First-principles data

| compound | symmetry | experiment | functional | remark | result |
|---|---|---|---|---|---|
| Pd2Si | P-62m | a = 6.493 Å (Fe2P type) | r2SCANh | - | cell parameter a 6.439 Å; lattice parameter c 3.506 Å |
| α-Sm | R-3m | ordered moment = 0.1 μB (rhombohedral, for Sm) | BEEF-vdW | 4f moments left out | spin contribution to the Sm magnetic moment 0.00 Bohr magnetons |